Calculations on in-plane P diffusion at the Rh(111)/TiN(111) coincidence interface (Ti-terminated TiN) (16:13 coincidence cell, rotation angle 13.9°, TiN strained by -0.4% and -0.4%) with r2SCAN meta-GGA (remark: this method missed its lab check; an idealized interface) yield a relative energy of substitutional P, referenced to the most stable P state there of 0.00 eV and a ΔE_int for P (interstitial or interstitialcy, relative to the most stable P state there) of 1.14 eV.